DFT results

When gaseous Sn(OAc)2 (name: bis(acetato)tin) is calculated with ωB97M-V without VV10//ωB97X-D3(BJ) (remark: not checked against measurements), the isotropic static electronic polarizability is 14.7 Å³. When gaseous WF5(SMe) (name: pentafluoro(methanethiolato)tungsten) is calculated with ωB97M-V without VV10//ωB97X-D3(BJ) (remark: not checked against measurements), the isotropic static electronic polarizability is 12.5 Å³. We ran ωB97M-V without VV10//ωB97X-D3(BJ) on gaseous SnI (name: tin monoiodide) (remark: not checked against measurements) and found that its isotropic static electronic polarizability is 12.8 Å³. When gaseous SiH2(AsH3) (name: (arsine)dihydridosilicon) is calculated with ωB97M-V without VV10//ωB97X-D3(BJ) (remark: not checked against measurements), the isotropic static electronic polarizability is 11.1 Å³. We ran ωB97M-V without VV10//ωB97X-D3(BJ) on gaseous HSCH2CH2SH (name: 1,2-ethanedithiol) (remark: not checked against measurements) and found that its isotropic static electronic polarizability is 10.3 Å³. We ran ωB97M-V without VV10//ωB97X-D3(BJ) on gaseous LaMe2 (name: dimethyllanthanum) (remark: not checked against measurements) and found that its isotropic static electronic polarizability is 28.6 Å³. We ran ωB97M-V without VV10//ωB97X-D3(BJ) on gaseous SiFI (name: fluoroiodosilylene) (remark: not checked against measurements) and found that its isotropic static electronic polarizability is 9.88 Å³. We ran ωB97M-V without VV10//ωB97X-D3(BJ) on gaseous SeEtCl (name: chloro(ethyl)selenium) (remark: not checked against measurements) and found that its isotropic static electronic polarizability is 10.3 Å³. When gaseous SiMe3(CF3) (name: trimethyl(trifluoromethyl)silane) is calculated with ωB97M-V without VV10//ωB97X-D3(BJ) (remark: not checked against measurements), the isotropic static electronic polarizability is 11.7 Å³. We ran ωB97M-V without VV10//ωB97X-D3(BJ) on gaseous FeCl2(CO)3 (name: tricarbonyldichloroiron) (remark: not checked against measurements; a ground state's spin is unsure) and found that its isotropic static electronic polarizability is 14.6 Å³. We ran ωB97M-V without VV10//ωB97X-D3(BJ) on gaseous RuF3(OH) (name: trifluoro(hydroxo)ruthenium) (remark: not checked against measurements; a ground state's spin is unsure) and found that its isotropic static electronic polarizability is 7.01 Å³. When gaseous InMe3(NHMe2) (name: (dimethylamine)trimethylindium) is calculated with ωB97M-V without VV10//ωB97X-D3(BJ) (remark: not checked against measurements), the isotropic static electronic polarizability is 17.0 Å³.